DFT results

We ran PET-OMAD-S (machine-learned potential) on substitutional Mo on the Ti site (Mo_Ti) in intermetallic Ti2InAl [P4/mmm, no. 123] (1-in-16 replacement) and found that its ΔE_sub is 0.77 eV.
Experiment gives ZnS (P63mc) a band gap of 3.84 eV (6H). We ran LDA on 6H-ZnS [P63mc, no. 186] and found that its calculated maximum gap around the Fermi energy is 1.939 eV and its calculated HOMO-LUMO gap is 1.939 eV.
We ran HSE06 on a neutral Sn-on-Au antisite (Sn_Au) (4-fold site) in intermetallic Ba2Au3Zn4Sn [C222, no. 21] (30-atom cell, μ_i = μ_i(pure element)) (remark: doubtful: it includes the strain energy of another functional's geometry) and found that its E_form is 0.09 eV.
When a neutral Te-site vacancy (V_Te) (next to 3 Au, 2 Ba and 1 La) in BaLaAuTe3 (barium lanthanum gold telluride) [P21/m, no. 11] (calculated in a cell of 24 atoms) is calculated with PBEsol, the average nearest-neighbor outward relaxation at the defect site is -0.220 Å and the maximum atomic displacement in the host lattice is 0.636 Å.